{"formula": "orthorhombic PdNiGe2", "sg": "Pmn2_1, orthorhombic", "xc": "MACE-MPA-0 (machine-learned potential)", "mean atomic volume [Å3/atom]": 15.2}
{"formula": "alpha-Mg3Sb2", "case": "neutral Cu interstitial defect, 30-atom host supercell, Sb-rich regime", "xc": "TPSS", "remark": "doubtful: it includes the strain energy of another functional's geometry", "defect formation energy [eV]": 1.04}
{"formula": "gray As", "sg": "R-3m, rhombohedral", "case": "substitutional Bi impurity, 1 out of 32", "xc": "PBE+D3(BJ)", "remark": "doubtful: it includes the strain energy of another functional's geometry", "substitution energy [eV]": 0.37}
{"formula": "orthorhombic PbO", "xc": "r²SCAN+rVV10", "theoretical band gap [eV]": 2.42, "lab value": "band gap = 2.7 eV (orthorhombic, indirect)"}
{"formula": "tetragonal TiTaC2 (110) surface", "sg": "P4/mmm, tetragonal", "case": "11.0 Å thin film", "xc": "optB88-vdW", "remark": "doubtful: it includes the strain energy of another functional's geometry", "surface formation energy [J/m2]": 1.90}
{"formula": "tetragonal LaIrGe3", "sg": "I4mm, tetragonal", "case": "neutral Ir antisite on the Ge site (4-fold site), 25-atom cell, chemical potentials of the pure elements", "xc": "PBE", "defect formation energy [eV]": 0.90}
{"formula": "B2 RhAl", "xc": "PET-MAD-S 1.6 (machine-learned potential)", "mean atomic volume [Å3/atom]": 13.2}
{"formula": "tetragonal AgI", "sg": "I-4m2, tetragonal", "case": "neutral Ag-site vacancy, biaxially strained by +3% in the (001) plane, supercell of 32 atoms, silver-rich", "xc": "r2SCAN", "remark": "doubtful: it includes the strain energy of another functional's geometry", "defect formation energy [eV]": 0.84}
{"formula": "rhombohedral MgZnO2", "sg": "R-3m, rhombohedral", "case": "neutral Mg-site vacancy, in-plane biaxial strain of -1.5%, (0001) orientation (pseudocubic {111}), 28-atom simulation cell", "xc": "PBEsol", "remark": "doubtful: the moment doesn't fit the electron count, so bands are partly filled on this k-mesh", "cell spin magnetic moment [μ_B]": 1.736, "max. atomic spin moment ms [μ_B]": 0.148}
{"formula": "rhombohedral Ru2Pt", "sg": "R32, rhombohedral", "xc": "r2SCAN", "a-axis length [Å]": 4.737, "cell length c [Å]": 13.08}
{"formula": "rhombohedral InGaN2 (11-20) surface", "sg": "R3m, rhombohedral", "case": "6.8 Å thin film", "xc": "MACE-MPA-0+D3(BJ) (machine-learned potential)", "surface formation energy [J/m2]": 1.53}
{"formula": "hexagonal ZnF2", "sg": "P6_222, hexagonal", "xc": "PBEsol", "E_form [eV atom⁻¹]": -2.15, "lab value": "ZnF2 (P42/mnm): formation enthalpy = -764.4 kJ/mol, or -2.641 eV/atom (298 K, fluorine bomb calorimetry)"}
{"formula": "marcasite-type FeP2 (010) surface", "sg": "Pnnm, orthorhombic", "case": "11.3 Å thin film", "xc": "PET-OMat-S (machine-learned potential)", "surface formation energy [J/m2]": 1.67}
{"formula": "orthorhombic ZrGeO4 (100) surface", "sg": "Cmmm, orthorhombic", "case": "6.5 Å thin film", "xc": "PBEsol", "ionization potential (IP) [eV]": 7.96}
{"formula": "trigonal PtSeTe (11-20) surface", "sg": "P3m1, trigonal", "case": "9.8 Å thin film", "xc": "PBEsol", "vacuum work function [eV]": 4.74}
{"formula": "cubic Cs2GeCl6 (111) surface", "sg": "Fm-3m, cubic", "case": "17.7 Å thin film", "xc": "r2SCAN", "remark": "doubtful: it includes the strain energy of another functional's geometry", "surface formation energy [J/m2]": 0.09}
{"formula": "trigonal SnSi5 (11-20) surface", "sg": "P3m1, trigonal", "case": "5.9-Å-thick slab passivated with hydrogen", "xc": "SCAN", "EA [eV]": 3.31}
{"formula": "monoclinic PdSeS (001) surface", "sg": "P2_1/c, monoclinic", "case": "5.7 Å thin film", "xc": "PET-OMAD-S (machine-learned potential)", "surface formation energy [J/m2]": 0.65}
{"formula": "HfTa2C3", "sg": "Immm", "case": "(001) surface, 9.6 Å film", "xc": "PBE", "surface formation energy [J/m2]": 3.63}
{"formula": "monoclinic V2MoO8", "sg": "Cm, monoclinic", "case": "isolated sheet, 2-layer stack", "xc": "rVV10", "cleavage energy Ecl [J/m2]": 0.51}
{"formula": "rhombohedral In2S3 (10-11) surface", "sg": "R-3c, rhombohedral", "case": "8.2 Å thin film", "xc": "r2SCAN", "ionization potential (IP) [eV]": 7.06}
{"formula": "La2ScTl9", "sg": "P-3m1", "xc": "WC", "remark": "doubtful: it includes the strain energy of another functional's geometry", "E_form [eV atom⁻¹]": -0.33}
{"formula": "orthorhombic Na2SeO4", "sg": "Fddd, orthorhombic", "case": "neutral O-site vacancy, 28-atom cell, chemical potentials of the pure elements", "xc": "MACE-MPA-0+D3(BJ) (machine-learned potential)", "defect formation energy [eV]": 1.60}
{"formula": "monoclinic GaAlAsP", "sg": "Cm, monoclinic", "xc": "PBEsol", "E_form [eV atom⁻¹]": -0.43}
{"formula": "cubic Zr4Co4BiSb3", "sg": "P-43m, cubic", "xc": "HSE06", "theoretical band gap [eV]": 1.47}
{"formula": "trigonal TiSnSe4", "sg": "P-3m1, trigonal", "xc": "PW91", "D(E) averaged from about 0.4 eV below to about 0.4 eV above EF [states/eV per atom]": 0.285}
{"formula": "monoclinic GeSiO4 (001) surface", "sg": "P2_1, monoclinic", "case": "7.0 Å thin film", "xc": "PBEsol", "surface formation energy [J/m2]": 1.57}
{"formula": "orthorhombic WMo2Si6 (001) surface", "sg": "C222, orthorhombic", "case": "13.2 Å thin film", "xc": "PBEsol", "vacuum work function [eV]": 4.25}
{"formula": "AgCu2Al3", "sg": "P2/m", "case": "neutral Al vacancy (next to 4 Ag, 6 Al and 2 Cu), 36-atom cell, from the pure elements", "xc": "WC", "remark": "doubtful: it includes the strain energy of another functional's geometry", "defect formation energy [eV]": 0.65}
{"formula": "tetragonal KNaMg2F6", "sg": "P4/mmm, tetragonal", "case": "substitutional Rb impurity at the K site, 1 out of 4", "xc": "PET-OMat-S (machine-learned potential)", "substitution energy [eV]": 0.22}
{"formula": "BaPtSi", "case": "thin (001)-oriented layer, ~10 Å thick, indexed on the ordered crystal's axes", "xc": "LDA", "vacuum work function [eV]": 3.27}
{"formula": "trigonal IrPt2Cu3", "sg": "P3m1, trigonal", "xc": "PBE", "a-axis length [Å]": 2.709, "cell length c [Å]": 13.15}